Computed values

r2SCAN meta-GGA predicts that BaEuAl4O8 (P-31m) has an E_form of -3.30 eV per atom.